Computed values

zinc-blende cadmium oxide by r2SCAN+rVV10 → density 6.61 g/cm³, energy above competing phases 130 meV/atom, cohesive energy 3.27 eV/atom; vs experiment: CdO (Fm-3m): density 8.15 g/cm³ (293 K, crystalline), cohesive energy 148 kcal/mol
PbS (lead sulfide) (P2_1/c, No. 14) by r2SCAN+rVV10 → density 7.46 g/cm³, energy above competing phases 39 meV/atom, cohesive energy 3.72 eV/atom; vs experiment: PbS (NaCl type, Fm-3m): cohesive energy 135.9 kcal/mol, or 2.947 eV per atom; PbS (cubic, Fm-3m): density 7500 kg/m³ (299 K)